First-principles data

Within MACE-MPA-0 (machine-learned potential), a (10-10)-oriented surface of MnNbC2 (P6_3/mmc, no. 194) (12.2 Å film) is found to have a surface energy γ of 1.12 J/m2.
A (11-20)-oriented surface of TiHfCN (R3m, no. 160) (6.3 Å film) was studied in GGA-PBEsol (remark: doubtful: it includes the strain energy of another functional's geometry), where its surface energy γ equals 3.42 J/m2.
A (11-20)-oriented surface of RuCoNi (P3m1, no. 156) (3.8 Å film) was studied in MACE-MPA-0 (machine-learned potential), where its surface energy γ equals 2.40 J/m2.
Within r²SCAN, a (10-10)-oriented surface of Nb2AlC MAX phase (P6_3/mmc, no. 194) (10.7 Å film) is found to have a surface energy γ of 2.97 J/m2.
Within LDA, a (11-20)-oriented surface of AgGaSeTe (P3m1, no. 156) (7.7 Å film) (remark: doubtful: it includes the strain energy of another functional's geometry) is found to have a surface energy γ of -0.03 J/m2.
A (100)-oriented surface of ordered ReSi0.5Ge0.5 (P2_1, no. 4) (9.6 Å film) was studied in PET-OMAD-S (machine-learned potential), where its surface energy γ equals 2.12 J/m2.
A (001)-oriented surface of RuCoSi2 (P2_1, no. 4) (13.7 Å film) was studied in GGA-PBE (remark: doubtful: it includes the strain energy of another functional's geometry), where its surface energy γ equals 1.90 J/m2.
The (11-20) surface of LaY (P-6m2) (8.9 Å film) was studied in vdW-DF-C09 (remark: doubtful: it includes the strain energy of another functional's geometry), where its surface energy γ equals 1.22 J/m2.
Within GGA-PBEsol, a (11-20)-oriented surface of wurtzite CdTe (P6_3mc, no. 186) (7.0 Å film) (remark: doubtful: it includes the strain energy of another functional's geometry) is found to have a surface energy γ of 0.26 J/m2.
A (001)-oriented surface of AgAsO2 (C2, no. 5) (12.6 Å film) was studied in GGA-PBE (remark: doubtful: it includes the strain energy of another functional's geometry), where its surface energy γ equals 0.32 J/m2.
A (111)-oriented surface of Cu3Au-type Au3Li (6.9 Å film) was studied in GGA-PBEsol, where its surface energy γ equals 1.00 J/m2.
A (11-20)-oriented surface of InGaPSb (R3m, no. 160) (8.6 Å film) was studied in GGA-PBE, where its surface energy γ equals 0.23 J/m2.
The (100) surface of HfPtGe2 (Pmn21) (7.6 Å film) was studied in PET-OMAD-S (machine-learned potential), where its surface energy γ equals 1.45 J/m2.
Within GGA-PBEsol, a (001)-oriented surface of B1 VC (14.4 Å film) is found to have a surface energy γ of 1.48 J/m2. Experimentally, VC (Fm-3m) has a mean surface energy of 1.35 J/m².
The (110) surface of CsCl-type CsI (Pm-3m) (16.5 Å film) was studied in MACE-MPA-0 (machine-learned potential), where its surface energy γ equals 0.14 J/m2.
A (010)-oriented surface of GaAl3PSb3 (Cm, no. 8) (10.6 Å film) was studied in r²SCAN (remark: doubtful: it includes the strain energy of another functional's geometry), where its surface energy γ equals 0.63 J/m2.
Within GGA-PBE, a (100)-oriented surface of TaW (Cmmm, no. 65) (8.0 Å film) (remark: doubtful: it includes the strain energy of another functional's geometry) is found to have a surface energy γ of 3.47 J/m2.
A (110)-oriented surface of AlTaO4 (C2/m, no. 12) (3.6 Å film) was studied in PET-OMat-S (machine-learned potential), where its surface energy γ equals 0.74 J/m2.
Within GGA-PBE, a (111)-oriented surface of Sr2CoH6 (Fm-3m, no. 225) (4.3 Å film) is found to have a surface energy γ of 0.50 J/m2.
The (001) surface of MgTiN2 (Pnma) (10.7 Å film) was studied in PBE+rVV10L (remark: doubtful: it includes the strain energy of another functional's geometry), where its surface energy γ equals 1.59 J/m2.
Within GGA-PBE, a (010)-oriented surface of FeB4 (Pnnm, no. 58) (10.5 Å film) (remark: doubtful: it includes the strain energy of another functional's geometry) is found to have a surface energy γ of 3.44 J/m2.
A (111)-oriented surface of Mo3Ni (Pm-3m, no. 221) (6.6 Å film) was studied in GGA-PBEsol, where its surface energy γ equals 2.91 J/m2.
A (110)-oriented surface of SiO2 (I-4, no. 82) (18.8 Å film) was studied in SevenNet-0 (machine-learned potential), where its surface energy γ equals 1.56 J/m2. When SiO2 (phase not stated) is measured, the mean surface energy is 0.287 J/m².
The (10-10) surface of wurtzite AlP (P63mc) (13.4 Å film) was studied in GGA-PBEsol, where its surface energy γ equals 0.87 J/m2.